First-principles data

According to rev-vdW-DF2//r²SCAN+rVV10, the reaction O-Hf(NEt2)3* + H2O + H2O → O-Hf(NEt2)2(OH)* + HNEt2 + H2O (co-reactant's ligand exchange; following O-H* + Hf(NEt2)4 → O-Hf(NEt2)3* + HNEt2; the grafted Hf is bonded to one O and one OH of the surface) on α-cristobalite SiO2(101) with 4.9 single silanols per nm² (1.63 nm² cell) (remark: r2SCAN+rVV10 missed its lab check on barriers; a barrierless path may exist; a higher saddle may lie on the way; a lower path may exist) has a ΔE‡ (from the adsorbed state) of 0.47 eV and an E$_{TS}$ − E(separated reactants) of -0.63 eV.

At the r²SCAN+rVV10 level, the etch step (*Si)SiH3 + H(g) → *Si• + SiH4(g) (H• breaking the last Si-Si back bond) on Si(111), with one H on each top Si atom (1.15 nm² cell) (remark: this method missed its lab check on barriers; no saddle was found; semilocal DFT tends to lower or remove radicals' barriers) shows an E$_{act}$ (measured from the beginning of the reaction pathway) of 0.00 eV and an overall barrier height (greatest energy of any state above any preceding one, desorption steps included) of 0.18 eV.